Computed values

PET-MAD-S 1.6+D3(BJ) (machine-learned potential) predicts that w-BN (under uniaxial strain of -1% in the [0001] direction) has a total energy per atom referenced to zero strain of 1.860 meV atom⁻¹ and a σ_uniaxial (tensile > 0) of -10.48 GPa.
PBE predicts that layered CoLiO2 (+3% equibiaxial strain in (0001)) has a lowest optical-branch frequency at the BZ center (negative for an imaginary mode) of 193.2 cm-1.